First-principles data

Within PBEsol, the band of the Si-O stretch of OH bonded to Si (mixed with the motion of the slab's own bonds; bend of OH bonded to Si; the higher in wavenumber of 2 such; 2 modes per cell) at the reacting site before the step O-MoCl4* + SiH4 → O-MoHCl3* + SiH3Cl (earlier: MoCl5 binds at O-H and loses Cl as HCl) on alpha-cristobalite SiO2 (101) surface carrying 4.9 × 10¹⁴ single silanols/cm² (1.6 nm² surface cell) is found to have an average length of the stretching bonds of 1.633 Å.
Within HSE06, a pair made of hafnium substituting for yttrium and the hydrogen interstitial in cubic Y2O3 (charge -1, spin 1/2, on the Y site with 6 O at a mean 2.28 Å, about C1 symmetry, nucleus: O with 4 Y at 2.22 to 2.29 Å, 4.46 Å from the atom with the most spin) is found to have an a_iso(¹⁷O) of -14.4 MHz, an anisotropic ¹⁷O hyperfine coupling constant b (A∥ = a + 2b) of -3.46 MHz, an oxygen-17 quadrupole coupling constant (QCC) of -0.91 MHz, an electric field gradient asymmetry parameter of 0.85, an integrated spin magnetization in the atom's Voronoi volume of 0.065 electrons and a net s-electron spin within the atom's projector augmented-wave sphere of 0.002 electrons.
An In atom (bonded to 1 O at 2.07 Å and 2 P at 2.46 to 2.55 Å; 0.0 Å from the defect's centre; 0.9 Å into the InP from the interface) at an In dangling bond (backed by two P and one O) (charge +1; 0.9 Å into the InP from the interface) in a stack of Al2O3/In-terminated InP(001) was studied in r2SCAN ΔSCF on HSE06 geometries (remark: atoms' shifts narrowly missed their lab check; one small model of the interface; includes a wider rearrangement of the stack), where its XPS binding-energy shift of In 3d from the same atom's defect-free value equals 0.90 eV.
Within rev-vdW-DF2//r2SCAN+rVV10, the reaction H2S(g) → S(surface) + H2(g) on Au(100) + 17.8 S/nm² (adsorbed on the bare surface) (1.34 nm² supercell) (remark: r2SCAN+rVV10 missed its lab check; a rebuilt layer, which a real surface needn't reach) is found to have a mean differential reaction energy over the range from zero to this coverage of -0.08 eV.
Within rev-vdW-DF2//r2SCAN+rVV10, the reaction Al(CH3)3(g) → Al(CH3)2* + CH3* (dissociative adsorption; the two halves go to neighbouring atoms of two dimers in one row) at whichever two nearby dimer atoms give the lowest path (bare Si and bare Si) on clean Si(001)-2×1 (2.36 nm² cell) (remark: not checked against measurements; a state with two lone dangling bonds may have a lower, spin-polarized form) is found to have a final-state energy referenced to the separated reactants of -2.17 eV.
Within HSE06-D3(BJ)//r2SCAN+rVV10, the ligand transfer O* + SiF4 → O-SiF3* + F*, which hands F to a top In atom (originally bonded to 5 O) on clean In2O3(111) surface of the bixbyite phase (1.78 nm² supercell) (remark: not checked against measurements; a higher saddle may lie on the way; the ligand ends on another atom; the saddle covers only a later part of the step) is found to have an energy barrier from the adsorbed state of 0.56 eV and a transition-state energy vs. reactants at infinite separation of -0.73 eV.
A Si atom (in H3NSi3; bonded to H and N, and to 3 Pt of the surface; one of 3 alike) of reacted trisilylamine (split into H3NSi3 (on Pt) and 6 × H (on Pt)) on clean Pt(111) (θ = 0.94 nm⁻²) was studied in r2SCAN on r2SCAN+rVV10 geometries (remark: other products may be lower), where its atoms-in-molecules (AIM) charge on Si in the ground state equals 2.40 e, its Bader atomic charge q(Si) in the core-hole final state, hole charge counted equals 1.28 e and its adsorbate Bader electron gain in the core-hole state (overstates charge transfer) equals 1.74.
Within r2SCAN, W in solid solution in Al2Pt (#225) (rich limits from the elemental reference phases or the onset of spontaneous vacancy formation, neglecting secondary compound phases) (remark: this method missed its lab check) is found to have an equilibrium activation energy for diffusion by the Al vacancy mechanism, relative to its most stable site (Pt-rich limit) of 2.69 eV and an activation energy for Al-vacancy-mediated diffusion at equilibrium under Al-rich conditions, referenced to the most stable site of 4.49 eV.
the gas-phase dissociation MgPh2 → MgPh + Ph was studied in B2GP-PLYP-D3(BJ)//ωB97X-D3(BJ) (remark: not checked against measurements), where its dissociation energy at 0 K equals 3.10 eV.
Within HSE06 ΔSCF on r2SCAN geometries, a pair made of lanthanum substituting for zirconium and an oxygen vacancy defect in zircon-type ZrSiO4 (charge -1, atom: O with 1 Si at 1.61 Å, 1 Zr at 2.17 Å and 1 La at 2.36 Å, 2.4 Å from the defect) (remark: such values missed their lab check) is found to have a ΔBE(O 1s) vs. defect-free bulk of -0.67 eV.
Within r2SCAN+rVV10, a surface Cu atom (bonded to 9 Cu, and to 2 C of the adsorbate; 0.2 Å above the adsorbate-free surface's top heavy atom) beside the adsorbed product of the step C5H5* → C5H4* + H* (earlier: Cp is adsorbed alone) on bare Cu(111) (coverage 1.14 per nm²) (remark: the product may have lower forms) is found to have a shortest Cu–Cu bond length of 2.49 Å, a max. Cu-Cu bond distance of 2.67 Å, a smallest r(Cu–C) to the adsorbed species of 2.31 Å and a longest Cu–C(ads) bond length of 2.46 Å.
Within PBEsol, the band of the scissor of NH2 bonded to Hf and Si (3 modes per cell) at the reacting site after the step N-H* + HfBr4 → N-HfBr3* + HBr on β-Si3N4(0001) with 6.0 NH2 and 6.0 NH per nm² (1.5 nm² cell) (remark: such values missed their lab check in r2SCAN+rVV10; the product may have lower forms) is found to have an intensity-weighted centroid of the harmonic frequencies of 1476 cm^-1.
Within r2SCAN on r2SCAN+rVV10 geometries, a Cl atom (in Cl5Si2; bonded to Si; one of 5 alike) of the adsorbed product of the step O-H* + Si2Cl6 → O-Si(SiCl3)Cl2* + HCl (SiCl3 = trichlorosilyl) on Ge(100)-(2×1):H,OH with one of each on every dimer and all OH along the same edge of the row (θ = 0.78 nm⁻²) (remark: the product may have lower forms) is found to have an atoms-in-molecules (AIM) charge on Cl in the ground state of -0.73 e, a Bader atomic charge q(Cl) in the core-hole final state, hole charge counted of 0.03 e, an adsorbate Bader electron gain in the core-hole state (overstates charge transfer) of 0.11 and a CLS_max − CLS_min for Cl 2p3/2 over like atoms (initial state) of 0.15 eV.
gaseous HfCl3(OEt) (name: trichloro(ethoxo)hafnium) was studied in binary-encounter-Bethe (BEB) theory on G0W0 levels//ωB97X-D3(BJ) (remark: not checked against measurements), where its electron-impact total ionization cross section (TICS) at 100 eV equals 20.7 Å², its electron-impact total ionization cross section (TICS) at 200 eV equals 16.3 Å², its electron-impact total ionization cross section (TICS) at 500 eV equals 9.52 Å² and its electron-impact total ionization cross section (TICS) at 1000 eV equals 5.75 Å².
A Zn atom (bonded to 4 O; to 5 O without the defect; 3.57 Å from the defect) at an O vacancy (charge 0; the missing O was bonded to 3 In and 1 Zn; nearest metals Zn at 1.9 Å, In at 1.9 Å, In at 2.1 Å, In at 2.3 Å and Ga at 3.3 Å) in amorphous mixed oxide of indium, gallium and zinc in the atomic proportions 2:1:3 was studied in r2SCAN (remark: not checked against measurements; a learned potential made the glass; with the core hole its sign may differ), where its initial-state Zn 1s binding energy relative to the average for zinc in the defect-free film equals -0.18 eV and its initial-state zinc 1s core-electron binding energy minus that of the same atom without the defect equals 0.05 eV.
An ordered monolayer of the phosphonic acid C18H39O3P (R-PO(OH)2 → RPO3H* + ½ H2, R = octadecyl) on bare Co(0001) (3.81 molecules per nm², 1 per cell) was studied in r2SCAN+rVV10 on rev-vdW-DF2 geometries (remark: this kind of calculation missed its lab check; such changes were mostly too negative), where its ΔΦ equals -1.58 eV.
Within r2SCAN+rVV10, the reaction Si-O + HF → Si-F + H-O of one molecule with one Si-O bond in amorphous Y2Si2O7 (at one 1.64 Å bond picked as typical, with the attacked Si bonded to 4 O, and the leaving O to 2 Si at an angle of 134° to the bond) (remark: a learned potential made the glass; other bonds change too; rough, as the saddle's unstable mode wasn't resolved; leaves out any barrier to the bond's final parting) is found to have a zero-point energy correction to the transition-state energy relative to the free gas and the empty glass of 0.05 eV.
the reactant complex of the gas-phase abstraction Cu(P(CH3)3)Cp + O → Cu(P(CH2)(CH3)2)Cp + OH (triplet state) was studied in PBE0-D3(BJ)//ωB97X-D3(BJ) (remark: not checked against measurements), where its enthalpy at 298 K with respect to the infinitely separated reactants equals -149.7 kJ/mol.
Within r2SCAN+rVV10, the ligand transfer F* + AlCl(CH3)2 → Cl* + AlF(CH3)2, which hands Cl to the added Zr atom (originally bonded to 6 F; already with 2 Cl in place of as many F) on β-ZrF4(100) with one added ZrF4 unit (1.54 nm² supercell) is found to have a Bader charge of the reacting Zr atom at the transition state of 2.64 e, a Bader charge of the reacting F atom at the transition state of -0.79 e, a Bader charge of the reacting Al atom at the transition state of 2.35 e and a Bader charge of the reacting Cl atom at the transition state of -0.60 e.
Within r2SCAN with semicore states, a Ga atom (bonded to 5 O at 1.86 to 2.06 Å) in amorphous mixed oxide of indium, gallium and zinc in the atomic proportions 2:3:1 (defect-free, melt-quenched sample 7) (remark: such values missed their lab check; a learned potential made the glass) is found to have a ⁷¹Ga quadrupole coupling C_Q (eQV_zz/h) of -11.0 MHz.
Within ωB97M-V/C-PCM//B3LYP-D4, Si-C bond cleavage of the SiF3-C6H5 cluster by the HF2⁻ anion in aqueous solution (pristine or plasma-exposed low-k film model) (microsolvated by 3 extra waters, 1 mol/L etchant, associative route) (remark: this method missed its lab check; no saddle was found, so a constrained structure stands in for it) is found to have a free energy of the Si–F bond-forming transition state TS1 relative to the isolated reactants at 25 °C of 38.8 kJ/mol.
An O atom (bonded to 3 In at 2.08 to 2.13 Å) in amorphous mixed oxide of indium, gallium and zinc in the atomic proportions 10:1:1 (defect-free, melt-quenched sample 5) was studied in r2SCAN with semicore states (remark: such values missed their lab check; a learned potential made the glass), where its ¹⁷O quadrupolar coupling constant C_Q equals 4.29 MHz.
Within PBEsol, randomly distributed In_Ru substitutional defects in AlRu (#221) (24% of Ru sites, equivalent to 11.8 per 100 total lattice sites) is found to have a mass per unit volume of 7.59 g/cm^3 and a volume dilatation referred to a perfect lattice of as many sites (uncertain by no less than 0.5 percentage points) of 8.9 %.
P on Si's site next to a vacancy of Hf in HfSiO4 (I41/amd) (in its lowest form at each charge) was studied in DD-r2SCAN (remark: not checked against measurements), where its charge-state -3 relaxation volume, Fermi level pinned to the valence band edge equals 7.7 Å^3, its V_rel (q = -3, EF = CBM) equals -3.9 Å^3, its gradient of formation energy against tensile biaxial strain, (001) plane, charge -3, p-type limit (EF at VBM) equals -144 meV/%, its dE_f/dε for uniaxial stress ∥ [100] (ε > 0 in tension, q = -3, EF = E_VBM, min. over orientations) equals -92 meV/% and its maximum strain derivative of the defect formation energy over orientations, uniaxial tension along [100], charge state -3, Fermi level at the VBM equals -44 meV/%.